Computed values

With transition-state theory on r2SCAN+rVV10, we obtain for the reaction O-H* + Y(MeCp)3 → O-Y(MeCp)2* + MeCpH (Y(MeCp)3 = tris(methylcyclopentadienyl)yttrium) at a full inhibitor layer of aniline (bound by aniline + OH* → C6H6N* + H2O; 4.2 per nm²) on amorphous HfO2 with 6.7 OH per nm² (1.19 nm² cell, gas at 10 Pa) (remark: not checked against measurements; a surface atom is drawn up, over an unknown barrier; from a constrained structure, not a true saddle; one patch of a glass that a learned potential made; with estimated vibrations) an Arrhenius activation energy of the reaction from the adsorbed state at 250 °C of 3.26 eV, a log10 of the prefactor of the reaction from the adsorbed state in s⁻¹ at 250 °C of 11.1, a decadic logarithm of the rate coefficient in s⁻¹ for reaction out of the adsorbed state at 250 °C of -20.3 and a log10 of the reactive uptake coefficient at 250 °C of -31.2.